[SCAN] In7P5As2 (space group C2, #5), C2 site ordering, fraction of unlike pairs = 43% (remark: doubtful: it includes the strain energy of another functional's geometry): E − E(C2 order, 48% unlike pairs) = -0.549 meV/atom
[DFT-PBE] Ga2Al5As7 (space group C2, #5), C2 site ordering, fraction of unlike pairs = 43% (remark: doubtful: it includes the strain energy of another functional's geometry): E − E(C2 order, 48% unlike pairs) = -0.149 meV/atom